Simulation summary

tetragonal Pt₂Ge (I4/mmm, #139), (001) facet | RPBE (remark: on (001), next to Ge and Pt) | RPBE activation energy for O₂ dissociation from the gas phase: 0.81 eV | DFT-RPBE transition state energy for dissociative chemisorption of O₂: 0.81 eV | RPBE energy of O₂ fragments coadsorbed on neighboring sites: -0.40 eV
ScPtAu8 (P4/m), (121) surface | RPBE (remark: on (121)) | RPBE activation energy for O₂ dissociation from the gas phase: 0.00 eV
monoclinic Tc₃NiPd₂ (P2₁/m, #11), (010) facet | RPBE (remark: on (010)) | RPBE activation energy for O₂ dissociation from the gas phase: 0.00 eV
tetragonal CoPt₂Zn (P4/mmm, #123), (111) facet | RPBE (remark: on (111), nearest to Co) | RPBE activation energy for O₂ dissociation from the gas phase: 0.02 eV